Simulation summary

Q: What does PET-OMAD-S+D3(BJ) (machine-learned potential) give for a sheet of Pb2CdI6 in P-31m (1 layer)?
A: The E<sub>form</sub> is -0.8 eV atom⁻¹.

Q: What does r²SCAN give for CaMgAu<sub>5</sub> in #119?
A: The E<sub>form</sub> is -0.6 eV atom⁻¹.

Task: estimate the GGA-PBEsol result for Pd4SeS3 in P-1.
Answer: E<sub>form</sub> -0.4 eV atom⁻¹

Q: What does HSE give for Ag<sub>3</sub>Cu<sub>4</sub> in #8 (remark: doubtful: it includes the strain energy of another functional's geometry)?
A: The E<sub>form</sub> is 0.1 eV atom⁻¹.

Q: What does PET-OMat-S+D3(BJ) (machine-learned potential) give for ordered In<sub>0.5</sub>Ga<sub>0.5</sub>As in #65?
A: The E<sub>form</sub> is -0.1 eV atom⁻¹.

Q: What does GGA-PBEsol give for Mn<sub>3</sub>Ge in #221?
A: The E<sub>form</sub> is -0.1 eV atom⁻¹.

Task: estimate the SOGGA result for InGa<sub>5</sub>Al<sub>2</sub>N<sub>2</sub>P<sub>6</sub> in #8 (remark: doubtful: it includes the strain energy of another functional's geometry).
Answer: E<sub>form</sub> -0.2 eV atom⁻¹

Q: What does GGA-PBEsol give for Ag<sub>2</sub>Al<sub>2</sub>S<sub>3</sub>Te in #5?
A: The E<sub>form</sub> is -0.6 eV atom⁻¹.

Q: What does PET-OMat-S (machine-learned potential) give for ordered Mg<sub>2.5</sub>Cd<sub>0.5</sub>Ga in #38?
A: The E<sub>form</sub> is -0.1 eV atom⁻¹.

Q: What does AM05 give for Fe<sub>2</sub>Co<sub>2</sub>Ni<sub>3</sub>Au<sub>5</sub> in #8 (remark: doubtful: it includes the strain energy of another functional's geometry)?
A: The E<sub>form</sub> is 0.2 eV atom⁻¹.

Task: estimate the r²SCAN result for Mg3VRh4 in P4/mmm.
Answer: E<sub>form</sub> -0.5 eV atom⁻¹

Q: What does MS-B86bl give for TiTa<sub>2</sub>Mo in #71 (remark: doubtful: it includes the strain energy of another functional's geometry)?
A: The E<sub>form</sub> is -0.1 eV atom⁻¹.

Q: What does HSE give for Y<sub>6</sub>Zn<sub>5</sub>Al in #65 (remark: doubtful: it includes the strain energy of another functional's geometry)?
A: The E<sub>form</sub> is -0.4 eV atom⁻¹.

Q: What does HSE give for Co3Ni2Ag3 in Cmmm (remark: doubtful: it includes the strain energy of another functional's geometry)?
A: The E<sub>form</sub> is 0.2 eV atom⁻¹.

As measured, Si2N2O (Cmc21) has a formation enthalpy of -887.5 kJ/mol (sinoite, 298.15 K).
Q: What does TM give for Si<sub>2</sub>N<sub>2</sub>O in #36 (remark: doubtful: it includes the strain energy of another functional's geometry)?
A: The E<sub>form</sub> is -1.7 eV atom⁻¹.

Q: What does HSE give for ScOsGe in #189 (remark: doubtful: it includes the strain energy of another functional's geometry)?
A: The E<sub>form</sub> is -0.8 eV atom⁻¹.

Task: estimate the r²SCAN result for Mg2Pt5AsP in P4mm.
Answer: E<sub>form</sub> -0.6 eV atom⁻¹

Task: estimate the SevenNet-0 (machine-learned potential) result for LaAlPb2 in P-3m1.
Answer: E<sub>form</sub> -0.3 eV atom⁻¹

Task: estimate the OFR2 result for La2AuZnSi2 in P-6m2 (remark: doubtful: it includes the strain energy of another functional's geometry).
Answer: E<sub>form</sub> -0.8 eV atom⁻¹

Q: What does GGA-PBEsol give for VB<sub>3</sub> in #12?
A: The E<sub>form</sub> is -0.6 eV atom⁻¹.

Q: What does vdW-DF-cx give for In<sub>3</sub>S<sub>4</sub> in #227 (remark: doubtful: it includes the strain energy of another functional's geometry)?
A: The E<sub>form</sub> is -0.6 eV atom⁻¹.

Task: estimate the GGA-PBEsol result for ordered Mg<sub>0.25</sub>Zn<sub>0.75</sub>Pd in #123.
Answer: E<sub>form</sub> -0.6 eV atom⁻¹

Q: What does HSE give for Mo2Ga2C in P63/mmc?
A: The E<sub>form</sub> is -0.2 eV atom⁻¹.

Q: What does r²SCAN+rVV10 give for La2FePdO6 in R-3 (remark: not the ground state; doubtful: it includes the strain energy of another functional's geometry)?
A: The E<sub>form</sub> is -2.5 eV atom⁻¹.